DFT results

crystal  symmetry  case  method  result
tetragonal V$_4$S$_9$I$_4$  P4/nmm, tetragonal  bands: r2scan  constrained RPA (on r2SCAN's bands without spin)  repulsion U in the frontier d bands by constrained RPA 1.7 eV; ratio U/W of the frontier d bands by constrained RPA 2.74; ratio of the cost of moving an electron between two ions to its orbitals' spread by hopping 2.21
α-Fe2O3  R-3c  -  constrained RPA (on PBEsol's bands without spin)  repulsion U in the frontier d bands by constrained RPA 4.4 eV; Hund's coupling J in the frontier d bands by constrained RPA 0.52 eV; ratio U/W of the frontier d bands by constrained RPA 1.25; ratio of the cost of moving an electron between two ions to its orbitals' spread by hopping 2.95
VF2  I41/amd  bands: r2scan  constrained RPA (on r2SCAN's bands without spin)  repulsion U in the frontier d bands by constrained RPA 7.0 eV; Hund's coupling J in the frontier d bands by constrained RPA 0.52 eV; ratio U/W of the frontier d bands by constrained RPA 4.66; ratio of the cost of moving an electron between two ions to its orbitals' spread by hopping 7.36
tetragonal Sr2CoWO6  I4/m  bands: r2scan  constrained RPA (on r2SCAN's bands without spin)  repulsion U in the frontier d bands by constrained RPA 3.7 eV; Hund's coupling J in the frontier d bands by constrained RPA 0.52 eV; ratio U/W of the frontier d bands by constrained RPA 1.22; ratio of the cost of moving an electron between two ions to its orbitals' spread by hopping 2.02
orthorhombic Cr$_2$O$_5$  Pmmn, orthorhombic  bands: r2scan  constrained RPA (on r2SCAN's bands without spin)  repulsion U in the frontier d bands by constrained RPA 2.5 eV; ratio U/W of the frontier d bands by constrained RPA 1.49
tetragonal Cu$_2$ZnO$_3$  I$\bar{4}$m2, tetragonal  bands: r2scan  constrained RPA (on r2SCAN's bands without spin)  repulsion U in the frontier d bands by constrained RPA 2.9 eV; ratio U/W of the frontier d bands by constrained RPA 1.88; ratio of the cost of moving an electron between two ions to its orbitals' spread by hopping 1.76
tetragonal KCuGaF$_6$  P$\bar{4}$2$_1$m, tetragonal  -  constrained RPA (on PBEsol's bands without spin)  repulsion U in the frontier d bands by constrained RPA 8.0 eV; Hund's coupling J in the frontier d bands by constrained RPA 0.60 eV; ratio U/W of the frontier d bands by constrained RPA 2.43; ratio of the cost of moving an electron between two ions to its orbitals' spread by hopping 3.25
Cu(OH)Cl  P21/c  -  constrained RPA (on PBEsol's bands without spin)  repulsion U in the frontier d bands by constrained RPA 3.1 eV; Hund's coupling J in the frontier d bands by constrained RPA 0.40 eV; ratio U/W of the frontier d bands by constrained RPA 2.29; ratio of the cost of moving an electron between two ions to its orbitals' spread by hopping 2.34